{"compound": "ZnSiN2", "space_group": "R3m, rhombohedral", "method": "LDA", "hole conductivity effective mass (directional harmonic mean) [mₑ]": 0.677, "isotropic shear modulus μ (Hill approximation) [GPa]": 95.15, "Young's modulus E in the Hill approximation [GPa]": 246.3, "elastic constant C11 [GPa]": 352.6, "elastic constant C12 [GPa]": 130.7}
{"compound": "ordered Na0.5Li0.5NbO3", "space_group": "R3, rhombohedral", "system": "uniaxial [0001] strain of -1.6%", "method": "PBEsol", "hole conductivity effective mass (directional harmonic mean) [mₑ]": 2.555, "E_strain [meV/atom]": 1.726, "uniaxial stress σ (positive in tension) [GPa]": -2.812}
{"compound": "Tl2CO3", "space_group": "C2/m, monoclinic", "system": "(010)-plane biaxial strain: +4.5%", "method": "r²SCAN", "remark": "doubtful", "hole conductivity effective mass (directional harmonic mean) [mₑ]": 2.229}
{"compound": "Al4In3P3As4", "space_group": "R3m, rhombohedral", "system": "(0001)-plane biaxial strain: -1.6%", "method": "PBEsol", "hole conductivity effective mass (directional harmonic mean) [mₑ]": 0.236, "E_strain [meV/atom]": 5.828, "mean in-plane stress (negative in compression) [GPa]": -2.463}
{"compound": "ordered Sb2S1.5Se1.5", "space_group": "Pm, monoclinic", "method": "r²SCAN+D3(BJ)", "hole conductivity effective mass (directional harmonic mean) [mₑ]": 0.885}
{"compound": "TiSnPb2O6", "space_group": "Fm-3m, cubic", "method": "PBE", "hole conductivity effective mass (directional harmonic mean) [mₑ]": 0.538}
{"compound": "half-Heusler NiHfSi", "system": "(001)-plane biaxial strain: -1.5%", "method": "r²SCAN", "hole conductivity effective mass (directional harmonic mean) [mₑ]": 0.617}
{"compound": "B2NP", "space_group": "P-6m2, hexagonal", "system": "P = 1.5 GPa", "method": "vdW-DF", "hole conductivity effective mass (directional harmonic mean) [mₑ]": 0.155}
{"compound": "ordered Ge0.9Si0.1", "space_group": "R3m, rhombohedral", "method": "LDA", "remark": "doubtful: the gap is so narrow that the bands may be inverted", "hole conductivity effective mass (directional harmonic mean) [mₑ]": 0.044}
{"compound": "Ba2SrTi3O9", "space_group": "Cmmm", "system": "-3% biaxial strain in the (001) plane", "method": "PBEsol", "remark": "doubtful", "hole conductivity effective mass (directional harmonic mean) [mₑ]": 1.128}
{"compound": "PbSnSSe", "system": "freestanding sheet, +1.5% in-plane biaxial strain", "method": "revPBE", "hole conductivity effective mass (directional harmonic mean) [mₑ]": 0.232}
{"compound": "ordered Sr0.5Ca0.5PbO3", "space_group": "I-42m, tetragonal", "system": "with the lattice vectors of SrCaSn2O6", "method": "optB88-vdW", "hole conductivity effective mass (directional harmonic mean) [mₑ]": 0.651}
{"compound": "zinc-blende GaN", "space_group": "F-43m", "method": "WC", "hole conductivity effective mass (directional harmonic mean) [mₑ]": 0.349, "lab value": "GaN (wurtzite, P63mc): hole mass 0.8 m_e"}
{"compound": "TlAsF6", "space_group": "R-3, rhombohedral", "method": "PBE", "hole conductivity effective mass (directional harmonic mean) [mₑ]": 3.035}
{"compound": "LuYSi2O7", "space_group": "C2, monoclinic", "system": "uniaxial [001] strain of -1.6%", "method": "r²SCAN", "hole conductivity effective mass (directional harmonic mean) [mₑ]": 2.360, "E_strain [meV/atom]": 1.428, "uniaxial stress σ (positive in tension) [GPa]": -2.047}
{"compound": "ordered WS1.25Se0.75", "space_group": "P3m1, trigonal", "system": "(0001) biaxial strain, ε_∥ = -1.5%, ε_⊥ = 0", "method": "vdW-DF-cx", "hole conductivity effective mass (directional harmonic mean) [mₑ]": 0.923}
{"compound": "24R-SiC", "system": "shear strain of +1.2% between the [0001] and [1-100] directions", "method": "GFN1-xTB (tight binding)", "hole conductivity effective mass (directional harmonic mean) [mₑ]": 0.925, "lab value": "SiC (6H, P63mc): hole mass 1 m_e (p-type, Hall measurements)"}
{"compound": "SrCN2", "space_group": "R-3m, rhombohedral", "system": "with the lattice vectors of CaCN2", "method": "TASK", "hole conductivity effective mass (directional harmonic mean) [mₑ]": 0.864}
{"compound": "WSr3O6", "space_group": "R-3, rhombohedral", "method": "WC", "remark": "doubtful", "hole conductivity effective mass (directional harmonic mean) [mₑ]": 3.422}
{"compound": "PbSO4", "space_group": "Pmn2_1, orthorhombic", "system": "with the lattice vectors of CdSO4", "method": "PBEsol", "hole conductivity effective mass (directional harmonic mean) [mₑ]": 0.645}
{"compound": "SnHfMg4O8", "space_group": "P2/m, monoclinic", "method": "SCAN", "remark": "doubtful", "hole conductivity effective mass (directional harmonic mean) [mₑ]": 1.500}
{"compound": "Al6PAs5", "space_group": "Cm, monoclinic", "method": "LDA", "hole conductivity effective mass (directional harmonic mean) [mₑ]": 0.246}
{"compound": "InAl3P2As2", "space_group": "Pmm2", "system": "+3% biaxial strain in the (010) plane", "method": "WC", "hole conductivity effective mass (directional harmonic mean) [mₑ]": 0.212}
{"compound": "Zn3InGaO6", "space_group": "R3m", "system": "-3% uniaxial strain along [0001]", "method": "PBE+D3(BJ)", "hole conductivity effective mass (directional harmonic mean) [mₑ]": 0.955}
{"compound": "ordered AgCl0.5I0.5", "space_group": "P3m1, trigonal", "method": "LDA (VWN)", "hole conductivity effective mass (directional harmonic mean) [mₑ]": 0.425}
{"compound": "HfZr3O8", "space_group": "I4/mmm", "method": "PBEsol", "remark": "doubtful", "hole conductivity effective mass (directional harmonic mean) [mₑ]": 0.704}
{"compound": "CdBr2", "system": "freestanding sheet", "method": "LDA", "hole conductivity effective mass (directional harmonic mean) [mₑ]": 0.760}
{"compound": "Bi2PbSe4", "system": "freestanding sheet, uniaxially strained in-plane by +3%, normal to a shortest lattice vector, remaining dimensions unchanged", "method": "PW91", "hole conductivity effective mass (directional harmonic mean) [mₑ]": 0.758}
{"compound": "ordered Ge0.5Sn0.5S1.5Se0.5", "space_group": "P3m1, trigonal", "method": "PBE", "hole conductivity effective mass (directional harmonic mean) [mₑ]": 0.639}
{"compound": "ScHO2", "space_group": "Cmc21", "system": "at 6 GPa", "method": "rev-vdW-DF2", "remark": "doubtful", "hole conductivity effective mass (directional harmonic mean) [mₑ]": 1.056}
{"compound": "SnCdS2", "space_group": "R3m, rhombohedral", "method": "LDA (VWN)", "hole conductivity effective mass (directional harmonic mean) [mₑ]": 0.403}
{"compound": "LiNa2CuSe2", "space_group": "P-6m2", "method": "LDA", "remark": "doubtful", "hole conductivity effective mass (directional harmonic mean) [mₑ]": 0.175}